Computed values

[mBEEF] orthorhombic Cr3N4Nb4W (Amm2), +1% uniaxial strain along [100]: density of states within about 0.4 eV of the Fermi level = 0.357 states/eV per atom
[HSE06] orthorhombic CdHg2MgS4 (Pmm2): volume = 25.0 Å³/atom
[MACE-MPA-0 (machine-learned potential)] Hg2Cd6S7Se (P3m1): formation energy = -0.52 eV/atom
[r²SCAN] orthorhombic OSiV3 (Cmcm): volume = 11.3 Å³/atom